Simulation summary

B replacing Si at a (101) twin boundary in NiSi (MnP-type), 0.99 solute atoms per nm² by DFT-r2SCAN (remark: not checked against measurements; a lower structure may exist) → most-stable-site segregation energy, bulk NiSi same-site reference, negative when bound -0.17 eV